First-principles data

According to HSE06@PBE, trigonal antimony triiodide has a calculated smallest direct gap of 2.578 eV. Experimentally, it has a band gap of 2.2 eV.
According to DFT (PBEsol), BST50 (BaSrTi2O6) [Fm-3m] (-1.5% biaxial strain in the (111) plane) has a total energy per atom referenced to zero strain of 7.193 meV per atom and an avg. in-plane stress (+ = tension) of -6.072 GPa.